First-principles data

[PBE+D3(BJ)] Al3InN4 [P3m1] (remark: doubtful: the cell and its end members may not have kept one structure): energy of mixing from AlN and InN in the P63mc structure = 104.0 meV/atom